Simulation summary

Compound & Space group & Method & Net magnetic moment [μB per atom] \\
\hline
trigonal HgGeTe & P3m1 & r2SCAN+rVV10 & 0.00 \\